Calculated properties

cubic MoCd4 [Im-3m, #229]
functional: WC
lowest optical-branch frequency at the BZ center (negative for an imaginary mode): -37.56 1/cm

orthorhombic ZrPtPdZn [Imm2, #44]
functional: HSEsol
lowest optical-branch frequency at the BZ center (negative for an imaginary mode): 86.47 1/cm

orthorhombic BaAgInGa2 [Imm2, #44]
functional: DFT-PBEsol
lowest optical-branch frequency at the BZ center (negative for an imaginary mode): 64.23 1/cm
electron-phonon coupling constant λ: 0.471
electronic MFP λe (T = 300 K): 7.725 nm

hexagonal zirconium dialuminide [P6/mmm, #191]
functional: vdW-DF3-opt2
lowest optical-branch frequency at the BZ center (negative for an imaginary mode): 140.2 1/cm

tetragonal TiIrRhIn [I-4m2, #119], (001) biaxial strain, ε = -0.5%
functional: DFT-r2SCAN
lowest optical-branch frequency at the BZ center (negative for an imaginary mode): 138.1 1/cm

hexagonal Ti6Ga2P [P-62m, #189]
functional: DFT-PBEsol
lowest optical-branch frequency at the BZ center (negative for an imaginary mode): 133.7 1/cm
phonon-limited in-plane resistivity ρab at room temperature: 104.9 uOhm cm
phonon-limited resistivity along the c axis at room temperature: 18.85 uOhm cm
electron-phonon coupling constant λ: 0.282
electronic MFP λe (T = 300 K): 4.676 nm

trigonal cesium zirconium chloride [P-3m1, #164]
functional: DFT-HSE06
lowest optical-branch frequency at the BZ center (negative for an imaginary mode): 35.00 1/cm

Sc2PN [P4/mmm], at 3 GPa
functional: rVV10
lowest optical-branch frequency at the BZ center (negative for an imaginary mode): -167.2 1/cm